Computed values

Ga5AlN6 [Cm] | GFN1-xTB (tight binding) | incompressibility 98 GPa
CaZn3O4 [Amm2] | MACE-MPA-0 (machine-learned potential) | formation energy per atom -1.9 eV atom⁻¹
Rb4CdAsP [R3m] | DFT (PBEsol) | incompressibility 15 GPa
1T-tantalum(IV) selenide | rev-vdW-DF2 | DOS within ~0.2 eV of E_F 0.514 states/eV per atom | mean Fermi velocity ⟨v_F⟩ 5.324 10⁵ m/s
AlGa3P4 [P-43m], -1.2% equibiaxial strain in (001) | DFT (PBE) (remark: doubtful) | m_e* 0.32 m₀
Ge5SiN8 [R-3m], -1% equibiaxial strain in (10-10) | MACE-MPA-0 (machine-learned potential) | energy relative to the unstrained structure 3.106 meV/atom | average of the two in-plane principal stresses (tension taken as positive) -5.139 GPa
NbRh2 [P6_422], under 4.5 GPa pressure | MACE-MPA-0 (machine-learned potential) | V/N 15 Å³ per atom
VReS4, sheet | DFT (PBEsol) | m_e* 0.52 m₀
TaNbP2 [P-6] | PET-MAD-S 1.6 (machine-learned potential) | second-order elastic constant C44 87.99 GPa | ν_H 0.337 | longitudinal sound velocity v_l (polycrystalline) 5.156 km s⁻¹ | transverse acoustic velocity v_T in polycrystalline form 2.556 km s⁻¹ | Debye temperature (elastic) 326.1 K
alpha-trisilicon tetranitride [P31c], -0.75% equibiaxial strain in (0001) | GFN1-xTB (tight binding) | m_e* 0.92 m₀ [experiment: Si3N4 (amorphous): electron mass = 0.5 m_e (film, approximate value)]
RbN2 [I4/mmm], +0.75% equibiaxial strain in (100) | DFT (PBEsol) | V/N 21 Å³ per atom
Al3B5As8 [Pm] | DFT (r2SCAN) | DOS within ~0.4 eV of E_F 0.215 states/eV per atom